Computed values

1. amorphous In-Zn mixed oxide with a molar In-to-Zn ratio of 2:1, O atom (bonded to 2 In and 2 Zn; 2.75 Å from the defect) at an O vacancy holding one H (charge -1; as H on metal; the missing O was bonded to 2 In and 2 Zn; nearest metals Zn at 2.1 Å, Zn at 2.2 Å, In at 2.5 Å, In at 2.5 Å and In at 3.2 Å): LAK on r2SCAN geometries (remark: such values missed their lab check; a learned potential made the glass; the structure isn't a minimum in HSE06; it may ionize in a larger cell; metals trap two of the electrons, and in HSE06 such forms are almost never as stable as charge +1; includes a lasting rearrangement of the glass) ¹⁷O NMR quadrupolar coupling parameter C_Q 2.24 MHz
2. carborundum (P6₃mc, hexagonal), F interstitial at the Si-core 30° basal Shockley partial dislocation, 4H polytype, Burgers vector 1/3⟨1-100⟩, line along ⟨11-20⟩, glide plane (0001), core structure: glide set, with its core atoms paired along the line, one defect per 12.3 Å of line: HSE06 on r2SCAN geometries (remark: the same calculation in r2SCAN missed its lab check in Si) defect–dislocation interaction energy, attraction counted as positive, Fermi energy 0.72 eV above the valence band edge 3.48 eV, defect–dislocation interaction energy, attraction counted as positive, Fermi energy 2.96 eV above the valence band edge 0.56 eV
3. wolfram (Pm-3n, cubic), A15 structure, in tension along [100], other stresses relaxed: r2SCAN meta-GGA (remark: not checked against measurements; approximate; only a few wavevectors were tested) ideal strength (true stress, limited by phonon instability) 41.2 GPa, tensile engineering strain at first instability 13.2 %
4. gas-phase reaction Mg(hmds)2 → Mg(hmds) + hmds, hmds: bis(trimethylsilyl)amido: a collision-limit estimate on ωB97M-V//PBE0-D3(BJ) (remark: not checked against measurements) upper bound on log10(k∞/s⁻¹) at 200 °C -26.4, upper bound on log10(k∞/s⁻¹) at 300 °C -18.2, upper bound on log10(k∞/s⁻¹) at 400 °C -12.4
5. nickel monoaluminide (Pm-3m, cubic), random distribution of Re on the Ni sublattice, 2.8 per 100 lattice sites, or 6% of the Ni sites, atoms at rest, averaged over directions: PBEsol + Kubo-Greenwood ρ0 25.0 μΩ·cm, concentration-normalised residual resistivity of the defects 8.8 μΩ cm per % of sites
6. wurtzite aluminium nitride, Ga(Al)–S(N) pair, charge 0, spin 1/2, about Cs symmetry, nucleus: Al with 4 N at 1.87 to 1.90 Å, 4.93 Å from the atom with the most spin, mean of 2 alike: HSE06 hybrid DFT (remark: the isotropic part lacks core polarization) ²⁷Al principal hyperfine constant Aii (smallest in magnitude) 30.5 MHz, intermediate-magnitude principal value of the ²⁷Al hyperfine tensor 30.6 MHz, principal ²⁷Al hyperfine coupling of largest magnitude 34.4 MHz
7. α-cristobalite SiO2(101) with 4.9 F per nm², C atom (in C9H17N2Zr; bonded to 3 H and N; one of 4 alike) of reacted ZrCp(NMe2)3 (split into C9H17FN2Zr (with F from the slab, with no bond to the surface) and C2H6N (on Si)), coverage 0.61 per nm²: r2SCAN+rVV10 (remark: other products may be lower) length of the shortest carbon–hydrogen bond 1.09 Å, d_max(C–H) 1.10 Å, C–N bond length 1.44 Å, height above the topmost non-hydrogen atom of the adsorbate-free surface 2.8 Å
8. solution-phase oxidation of the Ge-Ge linkage of Ge(OH)₃-GeH₃ (a molecular cluster representing germanium) by H₂O₂ together with F⁻ in water, 3 further explicit waters, etchant at 1 mol/L, its parts already together, multistep oxidation: LC-ωPBE-D3(BJ)/SMD//B3LYP-D4 (remark: this method missed its lab check) Gibbs free energy of association of the separated reactants into the reactant complex at 25 °C 13.2 kJ mol⁻¹, free energy of TS1 (Ge–O formation with H transfer) relative to the isolated reactants at 25 °C 53.9 kJ mol⁻¹, Gibbs energy of the addition intermediate at 25 °C measured from the isolated reactants 54.9 kJ mol⁻¹, Gibbs energy at 25 °C of the 2nd TS (forming bond Ge–O, breaking bonds Ge–Ge and O–O, 2 hydrogen transfers) minus that of the separated reactants 143.4 kJ mol⁻¹, relative Gibbs energy of the post-reaction complex (25 °C, separated reactants as zero) -352.2 kJ mol⁻¹
9. N(CH₃)₃ release from AlH₃(N(CH₃)₃)* on Ru(0001) precovered with 13.8 Al per nm², leaving AlH₃* and N(CH₃)₃*, 1.02 nm² cell: harmonic transition-state theory on rev-vdW-DF2 (remark: this method missed its lab check on clean surfaces' barriers; an adsorbed state may be short-lived; the surface itself rearranges; no saddle, as the path falls straight to the products; may be too fast, as any rise to the separated fragments isn't counted) log10(k1/s⁻¹), forward step, T = 200 °C 10.9, log10(k1/s⁻¹), forward step, T = 300 °C 11.2, log10(k1/s⁻¹), forward step, T = 400 °C 11.4
10. α-gallium mononitride, point defect F(N), charge 0, C1 symmetry, local vibrational mode: the only one, in a phonon gap: r2SCAN meta-GGA (remark: its lab check passed, but had no case like this) harmonic frequency 429 cm⁻¹
11. θ-aluminum(III) oxide, Mg(Al)–V(O) pair, charge 0, spin 1/2, on the O site with 3 Al at a mean 1.83 Å and the Al site with 6 O at a mean 1.93 Å, about C1 symmetry, nucleus: Mg with 5 O at 1.95 to 2.10 Å, part of the defect, 3.33 Å from the atom with the most spin: PBEsol on HSE06 geometries (remark: this charge is never the stable one; the isotropic part lacks core polarization) ²⁵Mg isotropic hyperfine coupling constant -8.34 MHz, anisotropic ²⁵Mg hyperfine coupling constant b (A∥ = a + 2b) -1.08 MHz
12. SnO2 (P42/mnm) with Se on 1.04% of the O sites (5.7×10²⁰ cm⁻³), periodic array of neutral dopants, at the undoped r2SCAN lattice, site symmetry m, no spin-orbit coupling: TASK on r2SCAN geometries (remark: not checked against measurements; another form is close in energy, and other methods may prefer it) calculated Ē_IB − E_VBM of the lowest in-gap impurity band 0.25 eV, calculated lower band edge of the lowest impurity band inside the band gap above the valence-band top 0.21 eV, calculated EIB,top − E_VBM for the lowest in-gap impurity band 0.30 eV, filling of the first impurity band in the gap 100 %, fraction on Se of the lowest impurity band in the gap 24 %, Se neighbor projection of the lowest in-gap impurity band 9 %
13. amorphous InGaZnO₄ with 6.9 OH/nm², band of the antisymmetric Si-Cl stretch of Cl bonded to Si (2 modes per cell) at the reacting site after the step O-H* + O-Si(SiCl3)Cl2* → (O)2Si(SiCl3)Cl* + HCl (earlier: Si2Cl6 binds at O-H and loses Cl as HCl; SiCl3 = trichlorosilyl), 1.2 nm² cell: r2SCAN+rVV10 (remark: one small patch, and a learned potential made the glass; the product may have lower forms) mean bond distance of the stretching bonds 2.048 Å, axial component of the bond's Cartesian interatomic force constant 14.9 eV/Å², relative contribution of the named vibration to the band 71 %
14. h-boron nitride, B(N)–Si(B) pair, at the measured lattice, charge +1, atom: B with 2 B at 1.57 Å and 1 Si at 1.85 Å, part of the defect: r2SCAN ΔSCF (remark: such values missed their lab check, which had only other elements) initial-state contribution to the B 1s core-level shift relative to the perfect crystal -1.63 eV
15. single Co adatom at a square-microfacet (A-type) step on the Zr(0001) surface: RPBE (remark: the same calculation in r2SCAN+rVV10 missed its lab check on barriers; the program warned about an electronic state; functionals disagree on its spin; the slab's magnetism may be an artefact) migration barrier on the upper terrace, by hopping 0.368 eV, Ed for hopping along the lower side of the step edge 0.665 eV, Ea for step descent by hopping (initial state at the upper step edge) 0.358 eV, Schwoebel barrier for hopping over the step edge (descent saddle less terrace saddle) -0.059 eV, interlayer diffusion barrier by the exchange (push-out) mechanism, from the upper step edge 0.358 eV
16. a single Sb adatom at a B step (with a triangular microfacet) of Rh(111): transition-state theory on PBEsol (remark: the same calculation in r2SCAN+rVV10 missed its lab check on barriers; the prefactor is assumed, and may be tenfold off) step-edge exchange rate per path for adatom descent at 25 °C 1100 s⁻¹, step-edge exchange rate per path for adatom descent at 100 °C 81000 s⁻¹, step-edge exchange rate per path for adatom descent at 250 °C 1.1e+07 s⁻¹, step-edge exchange rate per path for adatom descent at 400 °C 1.6e+08 s⁻¹